Simulation summary

Calculations on orthorhombic ordered Rb0.75K0.25I [Cmmm] (-1% (001) biaxial strain) with r2SCANh yield a theoretical direct band gap of 5.010 eV.